DFT results

Crystal	Symmetry	Method	Result
PdMnNb2	P4/mmm	r2SCAN	resistivity–mean free path product along the worst axis 56.8 ×10⁻¹⁶ Ω m²
Pt8LaCaB2	P6/mmm	r2SCAN	resistivity–mean free path product along the worst axis 22.8 ×10⁻¹⁶ Ω m²
Au4ZrMg	Cmmm	r2SCAN	resistivity–mean free path product along the worst axis 21.5 ×10⁻¹⁶ Ω m²
Ag7FeF12	R-3	r2SCAN+U	resistivity–mean free path product along the worst axis 705 ×10⁻¹⁶ Ω m²; spin polarization of the current 100 %
Pd2NiSe6	C2/m	r2SCAN+rVV10	resistivity–mean free path product along the worst axis 43.2 ×10⁻¹⁶ Ω m²
NiHfC	P-62m	r2SCAN	resistivity–mean free path product along the worst axis 90.3 ×10⁻¹⁶ Ω m²
PdLa5Te4	I4/mmm	r2SCAN+rVV10	resistivity–mean free path product along the worst axis 30.1 ×10⁻¹⁶ Ω m²
Ga7Mg12Sr2	P-3	r2SCAN	resistivity–mean free path product along the worst axis 29.1 ×10⁻¹⁶ Ω m²